Calculated properties

compound  case  method  remark  result
bare Mo(110) surface  surface Mo atom (bonded to 10 Mo, and to C of the adsorbate; level with the adsorbate-free surface's top heavy atom; one of 2 alike) beside intact adsorbed CpH, areal coverage of 0.89 per square nanometer  r2SCAN on r2SCAN+rVV10 geometries  -  Mo Bader charge (ground state) 0.12 e; Bader charge of Mo with the core hole (hole charge included) -0.33 e
fluorinated anatase TiO2(101), with 5.2 terminal F and 5.2 bridging F per nm²  Mo atom (in Cl2MoO2; bonded to 2 O and 2 Cl, and to 2 F of the surface) of reacted MoO2Cl2 (turned into Cl2FMoO2 (with F from the slab, on F and Ti)), areal coverage of 0.86 per square nanometer  r2SCAN on r2SCAN+rVV10 geometries  other products may be lower; less sure, as electrons probably drifted into a level that the hole pulls down  Bader charge of Mo with the core hole (hole charge included) 2.32 e; Bader electrons gained by the adsorbate upon core-hole creation (overestimates the charge transfer) 0.39